Within vdW-DF2, V18CuNi2P3 (P3) (remark: doubtful: it includes the strain energy of another functional's geometry) is found to have an energy of mixing from V6NiP and V6CuP in the P3 structure of -0.534 meV/atom.

V18Cu2NiP3 (P3) was studied in r2SCAN+rVV10 (remark: doubtful: it includes the strain energy of another functional's geometry), where its energy of mixing from V6NiP and V6CuP in the P3 structure equals 0.548 meV/atom.